## reaction RuCp2* → Ru(Cp)* + (Cp)* on Ru(0001) precovered with 3.8 CO per nm², lateral cell area: 1.59 nm²
rev-vdW-DF2 results
remark: this method missed its lab check on clean surfaces' barriers; the saddle is mainly another motion than the bond's breaking
activation barrier from the adsorbed reactant: 1.33 eV

## the reaction Ir(MeCp)(chd)* → Ir(chd)* + (MeCp)* on Ir(211) precovered with 1.6 (MeCp) per nm², 1.82 nm² cell, chd: 1,3-cyclohexadiene
r2SCAN+rVV10//rev-vdW-DF2 results
remark: the same calculation in rev-vdW-DF2 missed its lab check on clean surfaces' barriers; an adsorbate's ring lies on the surface, and has nearly left its metal
activation barrier from the adsorbed reactant: 0.62 eV

## reaction Rh(C2H4)2(Cp)* → Rh(C2H4)(Cp)* + C2H4* on Rh(211) precovered with 7.9 NH per nm², lateral cell area: 1.78 nm²
rev-vdW-DF2 results
remark: this method missed its lab check on clean surfaces' barriers; the layer rearranges into a higher form than its reference, and a lower one may exist
activation barrier from the adsorbed reactant: 0.94 eV

## reaction MoCp(CO)2(NO)* → MoCp(CO)2* + NO* on Mo(110) precovered with 6.8 O per nm², lateral cell area: 1.75 nm²
rev-vdW-DF2 results
remark: this method missed its lab check on clean surfaces' barriers; an adsorbed state may be short-lived; only an estimate, as no saddle converged
activation barrier from the adsorbed reactant: 1.02 eV